Crystal  Symmetry  Case  Functional  Remark  Longitudinal force constant between Cl and each of the 2 nearest Ga atoms neighboring it or its starting site [eV/Å²]  Radial force constant for the 3rd to 4th shortest Cl–Ga contacts (counting Ga atoms neighbouring Cl or its unrelaxed site) [eV/Å²]
zinc-blende GaP  F-43m, no. 216  chlorine-for-phosphorus substitution (Cl_P), neutral, Cl relaxed off-center  DFT-r2SCAN  rough, as an atom is too loosely held to be harmonic  2.7  1.0